r²SCAN with semicore states predicts that a Zn atom (bonded to 4 O at 1.92 to 2.10 Å) in underdense amorphous InGaZnO4 of density 4.75 g/cm³ (defect-free, melt-quenched sample 1) (remark: such values missed their lab check; a learned potential made the glass) has a quadrupole coupling C_Q of ⁶⁷Zn of 23.7 MHz.

r2SCAN meta-GGA gives a Zn atom (bonded to 4 O at 1.91 to 2.03 Å) in amorphous In-Ga-Zn oxide (In:Ga:Zn = 1:1:2) (defect-free, quenched sample 3) (remark: such values missed their lab check; a learned potential made the glass) a quadrupole coupling C_Q of ⁶⁷Zn of 15.2 MHz and a field-gradient asymmetry η of 0.54.